DFT results

Task: estimate the CCSD(T)//ωB97X-D3(BJ) result for Cl⁻ production by DEA to gas-phase ZnCl2(C2H4) with ZnCl(C2H4) as the neutral fragment (remark: not checked against measurements).
Answer: reaction threshold energy from thermochemistry at 0 K 0.78 eV

Task: estimate the r2SCAN-D4/SMD//B3LYP-D4 result for the aqueous cleavage of the Si-O bond of Si(OSi(OH)3)F2-OSi(OH)3 (a cluster model of SiO2) by HF (3 extra explicit H2O, [etchant] = 1 M, associative pathway) (remark: this method missed its lab check; the change with temperature is unreliable).
Answer: log10 of the per-bond transition state theory rate in s⁻¹ at 80 °C in 1 M etchant 7.0

Task: estimate the r2SCAN+rVV10 result for Zr-substitutional S in freestanding ML 1T-ZrS2 (remark: such values missed their lab check).
Answer: (0/2−) charge transition level above the VBM 1.52 eV, (0/2−) charge transition level below the CBM 0.01 eV and absolute (0/-2) transition level (vacuum level = 0) -5.28 eV

Task: estimate the PBE0-D3(BJ)//ωB97X-D3(BJ) result for Br⁻ production by DEA to gas-phase ScCl2Br with ScCl2 as the neutral fragment (remark: not checked against measurements).
Answer: reaction threshold energy from thermochemistry at 0 K 1.29 eV

Task: estimate the HSE06 ΔSCF on r2SCAN+rVV10 geometries result for a C atom (bonded to 3 H and N; one of 8 alike) of intact adsorbed Hf(NMe2)4 on hydroxylated monoclinic HfO2(-111) surface (2.3 terminal OH/nm², 2.3 bridging OH/nm²) (adsorbate coverage of 0.76 per nm²) (remark: its lab check passed, but had no case like this; at best metastable, as a reacted form is lower).
Answer: C 1s core-level binding energy (CLBE, from the surface's pre-adsorption vacuum level, aligned to one measured peak) 290.23 eV

Task: estimate the r2SCAN meta-GGA result for the (104) symmetric tilt boundary with tilt axis [010] in C11b WSi2 (remark: not checked against measurements).
Answer: grain boundary energy 1.869 J/m² and interface excess volume per area 0.22 Å

Task: estimate the PBEsol on rescaled r2SCAN geometries result for O trapped at a vacancy in Rh (Fm-3m) (remark: not checked against measurements).
Answer: log10 of the vacancy concentration per host atom required to trap 50% of the O at 100 °C -25.8, log10 of the vacancy concentration per host atom required to trap 50% of the O at 400 °C -14.7 and log10 of the vacancy concentration per host atom required to trap 50% of the O at 800 °C -9.6

Task: estimate the ωB97M-V//PBE0-D3(BJ) result for the gas-phase reaction ZrCl3(NMe2) → ZrHCl3 + MeN=CH2 (remark: not checked against measurements; the saddle lies below the separated products).
Answer: H_TS − H_reactants at 298 K, single step 182.8 kJ mol⁻¹, single-step Gibbs free energy barrier at 298 K and 1 bar 185 kJ mol⁻¹, single-step Gibbs free energy barrier at 500 K and 1 bar 185 kJ mol⁻¹ and single-step Gibbs free energy barrier at 700 K and 1 bar 186 kJ mol⁻¹

Task: estimate the RPBE//rev-vdW-DF2 result for H-covered Mo(110) surface (atomic H adlayer) (in-plane cell area 1.12 nm²).
Answer: average formation energy per adsorbate at a coverage of 15.2 nm⁻², relative to gas-phase H2 -0.53 eV and average formation energy per adsorbate at a coverage of 16.9 nm⁻², relative to gas-phase H2 -0.47 eV

Task: estimate the r2SCAN+rVV10 result for a free-standing (110) slab of tetragonal (P42/nmc) ZrO2 with 6 cation layers (top and bottom surfaces each with 3 H2O added per 26 Å², Miller indices of the 3.6 × 3.6 × 5.2 Å cell) (remark: not checked against measurements).
Answer: layer-averaged bond length for cation layer 1 (layer 1 outermost, both faces averaged) 2.201 Å, layer-averaged bond length for cation layer 2 (layer 1 outermost, both faces averaged) 2.137 Å and layer-averaged bond length for cation layer 3 (layer 1 outermost, both faces averaged) 2.161 Å

Task: estimate the RPBE//r2SCAN+rVV10 result for the etch step (*N)2(*NH)SiH + HF(g) + H2O(g) → (*N)2SiHF···*NH2 + H2O(g) (HF adding across the Si-N back bond (to *NH), with H2O as the proton's relay) on β-phase Si3N4 (0001) surface functionalized with NH2 at 6.0 groups/nm² and NH at 6.0 groups/nm² (simulation cell of 1.50 nm²) (remark: not checked against measurements).
Answer: total binding energy of the two coadsorbed reactants relative to the free molecules and surface (negative if bound) -0.46 eV, ΔE (separated reactants → separated products) 0.37 eV, reaction energy from separated reactants to adsorbed products 0.18 eV and E_des of the gaseous product 0.19 eV

Q: What does HSE06 hybrid DFT give for a F_C-As_Si pair in 4H-silicon carbide (lowest-energy structure taken separately for each charge) (remark: it may have changed its form; not checked against measurements)?
A: The strain-induced shift in formation energy under -2% in-plane biaxial strain on (001), q = +1, E_F = E_VBM is 452 meV.

Q: What does rev-vdW-DF2//r2SCAN+rVV10 give for the reaction GeH4(g) → GeH3* + H* (dissociative adsorption; GeH3 goes to the Ge atom and H to the Si atom) at the two atoms of one dimer (bare Si and bare Ge) on clean Si(001) 2×1 (A = 2.36 nm² per surface cell) (remark: r2SCAN+rVV10 missed its lab check on barriers)?
A: The surface reaction barrier from the adsorbed reactant, E_act is 0.49 eV, the energy of the transition state above the separated reactants is 0.02 eV, the reverse activation barrier E_a(rev) is 1.83 eV and the overall energy barrier (largest rise from any state to a later one) is 0.49 eV.

Task: estimate the rev-vdW-DF2 result for cleavage of hydrogen from surface-bound CH3CHCH2, with CH3CHCH and H both staying adsorbed, on NbSi2(10-12) terminated by silicon.
Answer: C-H bond length in the transition state (breaking bond) 1.82 Å, absolute value of the transition-state imaginary frequency, frozen slab 841 1/cm, net QTAIM charge on the adsorbate in the transition state -1.55 e and ZPE(TS) − ZPE(reactant state) -0.15 eV

Task: estimate the r2SCAN on r2SCAN+rVV10 geometries result for a Cl atom (bonded to Al) of intact adsorbed AlMe2Cl on α-cristobalite SiO2(101) with OSiMe3 and OH coverages of 2.4 and 2.4 nm⁻² (adsorbate coverage of 0.61 per nm²) (remark: one of several forms of this termination).
Answer: ground-state q_Bader(Cl) -0.82 e, Bader charge on Cl in the core-hole state, including the charge of the hole -0.02 e and number of electrons gained by the adsorbate on core-hole formation from Bader analysis, which overestimates the charge transfer 0.12

Q: What does PBEsol + Boltzmann transport give for C15 Al2Sc (Fd-3m) (remark: the same calculation in r2SCAN missed its lab check)?
A: The carrier mean free path of the electrons at 295 K, as the ρλ product over the electron-phonon resistivity is 7.50 nm and the current-weighted electron mean free path at 295 K is 8.38 nm.

Task: estimate the a collision-limit estimate on CCSD(T)//PBE0-D3(BJ) with Lindemann falloff result for the gas-phase reaction Al(C2H5)3 → Al(C2H5)2(CH2) + CH3 (remark: not checked against measurements).
Answer: lg(k_upper / s⁻¹) at 300 °C, 100 Pa of N2 -11.5

Task: estimate the r2SCAN meta-GGA result for the 22 non-hydroxyl O atoms (those within 4 Å of the defect) at an O vacancy holding two H (charge +2; as one H on metal and a hydroxyl; the missing O was bonded to 4 Ga; nearest metals Ga at 1.8 Å, Ga at 2.1 Å, Ga at 2.2 Å, Ga at 2.4 Å and Ga at 3.3 Å) in non-crystalline Ga2O3 (remark: not checked against measurements; a learned potential made the glass; without the cell's charged background, about 0.2 eV higher per unit of positive charge).
Answer: average initial-state O 1s BE shift vs. the same atoms in the defect-free cell 0.26 eV

Q: What does a collision-limit estimate on CCSD(T)//PBE0-D3(BJ) with Lindemann falloff give for the gas-phase reaction [CH3][N]1[SiH]2[N]([CH3])[C]12[CH3] → [CH3][N]1[Si]2[N]([CH3])[C]12[CH3] + H (remark: not checked against measurements)?
A: The lg(k_upper / s⁻¹) at 300 °C, 100 Pa of N2 is -11.2.

Q: What does ωB97M-V/SMD//B3LYP-D4 give for the formation of SiF3(OP(O)(OH)2) and As(OH)3 from SiF3(OAs(OH)2) and H3PO4 in water (1 M in pure H2O, no dissociation, no explicit solvent waters) (remark: checked against only a few measurements)?
A: The ΔG of reaction (25 °C) is 22.0 kJ mol⁻¹ and the electronic energy difference ΔE_el (products minus reactants) is 27.7 kJ mol⁻¹.

Task: estimate the scalar-relativistic MP2 result for an isolated Li⁰–Sr⁰ atom pair (energies in the center-of-mass system, collision at zero impact parameter, lowest state found) (remark: not checked against measurements; less sure, as one determinant describes the pair poorly).
Answer: distance of closest approach at 10 eV 1.401 Å

Task: estimate the a collision-limit estimate on ωB97M-V//PBE0-D3(BJ) result for the gas-phase reaction BEtCl2 → BCl2 + Et (remark: not checked against measurements).
Answer: log10(k∞,max/s⁻¹) at 200 °C -28.6, log10(k∞,max/s⁻¹) at 300 °C -20.1 and log10(k∞,max/s⁻¹) at 400 °C -14.2

Task: estimate the DFT-LDA result for an AcBbA BcCaB-stacked α-In2Se3 bilayer with the fourfold-coordinated sides facing inward (planes listed from the bottom, A/B/C for anions, vertical displacement field given as D/ε0, positive values point upward, atomic coordinates frozen) (remark: not checked against measurements).
Answer: α_zz/ε_0 (out-of-plane electronic polarizability per area, from the slope of potential step vs. field) 17.07 Å

Task: estimate the PBEsol on HSE06 geometries result for a Pt_Si-N_Si pair in c-silicon (charge state 0, total spin 1/2, approximate point group C1) (remark: this charge is never the stable one).
Answer: summed spin population Σρ(N) 0.02 electrons, summed spin population Σρ(Pt) 0.19 electrons and summed spin population Σρ(Si) 0.79 electrons